With LAK on r2SCAN geometries, we obtain for a Zn atom (bonded to 4 O; 2.57 Å from the defect) at interstitial H (charge +1; as a hydroxyl; nearest metals Zn at 2.4 Å, Zn at 2.4 Å, Zn at 2.5 Å, Zn at 2.6 Å and In at 2.6 Å) in amorphous In-Zn oxide (In:Zn = 1:2) (remark: such values missed their lab check; a learned potential made the glass) a ⁶⁷Zn quadrupole coupling constant (C_Q) of 30.5 MHz.